r2SCAN+rVV10 run on AsLa4Se3 (I4/mmm), (101) slab, top layer LaSe, then LaSe and LaAs and, on the other side, top layer LaSe, then LaAs finished: average surface energy of the two slab faces = 1.02 J m-2, half the trace of the mean surface stress tensor (tensile positive) = 0.8 N/m
r2SCAN meta-GGA run on L12 Ni3Sn (Pm-3m), (100) surface, ending in 2 Ni over NiSn and, on the other side, ending in NiSn over 2 Ni finished: average surface energy of the two slab faces = 2.11 J m-2, half the trace of the mean surface stress tensor (tensile positive) = 1.8 N/m
r2SCAN meta-GGA run on TiZn8Zr3 (R3m), (10-11) slab, top layer Zr, then 3 Zn, Zr, Zn and Ti and, on the other side, top layer Zn, then Zr, 3 Zn and Ti finished: average surface energy of the two slab faces = 1.70 J m-2, half the trace of the mean surface stress tensor (tensile positive) = 1.5 N/m
r2SCAN meta-GGA run on C5Hf8N3 (R-3m), (0001) slab, top layer CN (out of CN3), then 4 Hf and, on the other side, top layer 2 N (out of CN3), then 4 Hf finished: average surface energy of the two slab faces = 3.40 J m-2, half the trace of the mean surface stress tensor (tensile positive) = -1.4 N/m
r2SCAN meta-GGA run on Cu4Ge2Zr3 (P-62m), (11-20) slab, top layer 2 Cu, then CuGe2 and, on the other side, top layer Cu, then 2 Zr finished: average surface energy of the two slab faces = 1.89 J m-2, half the trace of the mean surface stress tensor (tensile positive) = 1.5 N/m
r2SCAN meta-GGA run on As3Ga4N (P-43m), (110) slab, top layer Ga2AsN, then Ga and, on the other side, top layer Ga, then 2 As finished: average surface energy of the two slab faces = 0.53 J m-2, half the trace of the mean surface stress tensor (tensile positive) = 0.7 N/m
r2SCAN meta-GGA run on TiZr (Amm2), (011) slab, top layer Ti, then Zr and, on the other side, top layer Zr, then Ti finished: average surface energy of the two slab faces = 1.92 J m-2, half the trace of the mean surface stress tensor (tensile positive) = 1.6 N/m
r2SCAN+U run on Fe2O5Ti (C2/c), (001) slab, top layer O, then Ti and, on the other side, top layer O, then Fe finished: average surface energy of the two slab faces = 1.37 J m-2, half the trace of the mean surface stress tensor (tensile positive) = -0.1 N/m
r2SCAN meta-GGA run on MgCu2-type BaPt2, (100) slab, top layer Ba, then 2 Pt and, on the other side, top layer 2 Pt, then Ba finished: average surface energy of the two slab faces = 1.07 J m-2, half the trace of the mean surface stress tensor (tensile positive) = 1.8 N/m
r2SCAN+rVV10 run on CsCuLa2Se4 (Cmcm), (001) slab, top layer Se, then La and, on the other side, top layer CsCuSe, then Se finished: average surface energy of the two slab faces = 0.52 J m-2, half the trace of the mean surface stress tensor (tensile positive) = 0.2 N/m
r2SCAN meta-GGA run on C15 Rh2Y, (111) slab, top layer Rh, then Y and, on the other side, top layer Y, then 3 Rh finished: average surface energy of the two slab faces = 1.98 J m-2, half the trace of the mean surface stress tensor (tensile positive) = 3.1 N/m
r2SCAN meta-GGA run on GaMg8 (I4/mmm), (110) slab, top layer Mg2Ga, then 3 Mg and, on the other side, top layer 3 Mg, then 3 Mg finished: average surface energy of the two slab faces = 0.77 J m-2, half the trace of the mean surface stress tensor (tensile positive) = 0.9 N/m
r2SCAN meta-GGA run on SrZrO3 (Pnma), (010) surface, ending in O over Zr and, on the other side, ending in SrO over O finished: average surface energy of the two slab faces = 1.25 J m-2, filled surface-state level above Ev = 0.89 eV, half the trace of the mean surface stress tensor (tensile positive) = 0.8 N/m
r2SCAN meta-GGA run on Ti3Ni4Zn (R-3m), (01-12) surface, ending in Ni over 2 Ti and, on the other side, ending in Ni over TiZn finished: average surface energy of the two slab faces = 2.17 J m-2, half the trace of the mean surface stress tensor (tensile positive) = 2.2 N/m
r2SCAN meta-GGA run on Pt11Zr9 (I4/m), (321) slab, top layer Pt, then Zr2Pt2 and, on the other side, top layer Pt, then Pt and Zr2Pt2 finished: average surface energy of the two slab faces = 1.58 J m-2, half the trace of the mean surface stress tensor (tensile positive) = 0.9 N/m
r2SCAN meta-GGA run on Fe4NbTi (F-43m), (111) slab, top layer 3 Fe, then Nb and, on the other side, top layer Ti, then Fe finished: average surface energy of the two slab faces = 2.67 J m-2, half the trace of the mean surface stress tensor (tensile positive) = 1.3 N/m